formula & space group & case & functional & remark & result \\
\hline
ScCa$_2$SbO$_6$ & No. 14 & hydrogen interstitial (H$_{i}$), at the defect's most favorable μ limit & r2SCAN with HSE06 band edges & - & E$_f$(q = +1, E$_F$ = E$_{VBM}$) -1.89 eV; E$_f$(q = -1, E$_F$ = E$_{VBM}$) 7.36 eV \\
AlGa$_3$Au$_4$La$_2$ & No. 115 & neutral vacant gallium site (Vac$_{Ga}$), Wyckoff position 2g (0, 0.5, 0.87), Ga-rich limit & r2SCAN & - & formation energy before relaxation 1.80 eV \\
Y$_2$SrSi$_3$O$_{10}$ & No. 2 & magnesium atom occupying an yttrium lattice site (Mg$_{Y}$), 2i site at (0.34, 0.24, 0.69), under the growth conditions most favorable for the defect & r2SCAN with HSE06 band edges & further charges may be stable & E$_f$(q = 0, E$_F$ = E$_{VBM}$) 1.46 eV; E$_f$(q = -1, E$_F$ = E$_{VBM}$) 3.33 eV \\
SnTiO$_3$ & No. 11 & tin self-interstitial (Sn$_{i}$) & HSE06 & further charges may be stable & (+4/+2) level relative to the valence band maximum 1.19 eV; (+4/+2) level's depth below the conduction band minimum 1.90 eV; (+2/+1) level relative to the valence band maximum 1.96 eV; (+2/+1) level's depth below the conduction band minimum 1.13 eV; (+1/0) level relative to the valence band maximum 2.48 eV; (+1/0) level's depth below the conduction band minimum 0.61 eV \\